First-principles data

At the hybrid DFT (HSE06) level, a magnesium substitutional on silicon in 4H-silicon carbide in P6_3mc (on the 2a site with 4 C neighbours at a mean 1.88 Å) shows a distance from the Mg atom to its nearest neighbour, C (charge +1) of 2.11 Å, a displacement of the Mg atom from the lattice site (charge +1) of 0.05 Å, a distance from the Mg atom to its nearest neighbour, C (charge 0) of 2.04 Å, a displacement of the Mg atom from the lattice site (charge 0) of 0.07 Å, a distance from the Mg atom to its nearest neighbour, C (charge -1) of 2.06 Å and a displacement of the Mg atom from the lattice site (charge -1) of 0.05 Å.

According to PBE0-D3(BJ)/SMD//B3LYP-D4 with 12 explicit outer waters, the reaction [Ru(OH)2(H2O)4]⁺(aq) ⇌ [Ru(OH)3(H2O)3](aq) + H⁺(aq) (remark: the same calculation in ωB97M-V/SMD missed its lab check; the method's mean absolute error on like measurements is 2.2 log units) has a pKa at 25 °C of 7.6.

At the PBEsol ΔSCF on r2SCAN geometries level, F on O's site next to Si on Hf's site in monoclinic HfO2 in P21/c (charge +1, on the O site with 3 Hf at 2.04 to 2.14 Å, atom: Si with 5 O at 1.71 to 1.84 Å, part of the defect) (remark: such values missed their lab check; the frozen core may make Si's shifts 10 to 20% too large) shows a core-level Si 2p binding-energy shift (relative to Si on Hf's site at charge 0) of 0.42 eV.

At the optB88-vdW//rev-vdW-DF2 level, Sc(CH3CH(CH2)CH3)Cl2* → ScCl2* + CH3CH(CH2)CH3* on the Al/Sc-terminated Al3Sc(111) surface (remark: the same calculation in rev-vdW-DF2 missed its lab check; an earlier saddle may be higher) shows an activation barrier from the adsorbed reactant of 0.26 eV.